Simulation summary

At the HSE06 level, NaCd2GaSe3S (space group Cm) shows a theoretical lowest direct band-gap energy E_dir of 2.192 eV.
According to SevenNet-0 (machine-learned potential), Ba2TiTaO6 (space group Fm-3m) has a lowest zone-center optical phonon frequency (negative if imaginary) of 108.0 cm^-1.
According to RPA@r2SCAN, CaMgS2 (space group P4/mmm) has a formation energy from the elements of -2.1 eV/atom.
According to PBEsol, Si5C2Ge3 (space group R3m) (at 6 GPa) has a volume per atom of 15 Å^3/atom.
According to r2SCAN, Sr2SeS (space group P4/mmm) has a calculated density of 4.055 g/cc, a mean NN distance of 3.083 Å, an average nearest-neighbor distance around S (CN = 6) of 3.083 Å and an average nearest-neighbor distance around Se (CN = 6) of 3.083 Å.
According to EAM (force field), ZrFe3Co2 (space group Imm2) has a compression modulus of 200 GPa.
According to PBEsol, AgAlTeSe (space group I212121) has a volume per atom of 27 Å^3/atom.
At the PBEsol level, CsLiHfBr4Cl2 (space group C2) shows a formation energy from the elements of -1.8 eV/atom.
At the PBEsol level, Li2CdPbBr6 (space group R3) shows a theoretical VBM–CBM gap of 2.9 eV.
At the HSE06 level, Mg4TaPN6 (space group Cm) (remark: doubtful) shows a m_e* of 0.89 m0.
At the PET-OMat-S (machine-learned potential) level, TaNbMo8 (space group Cmmm) shows a formation energy from the elements of -0.1 eV/atom.
At the r2SCAN level, InGaV2As4 (space group Amm2) shows a N(E) within ~0.4 eV of E_F of 0.209 states/eV per atom, a spin polarisation near the Fermi level of 98.64 %, a highest Γ-point phonon frequency of the simulation cell of 298.4 cm^-1 and a largest atomic spin magnetic moment of 1.944 Bohr magnetons.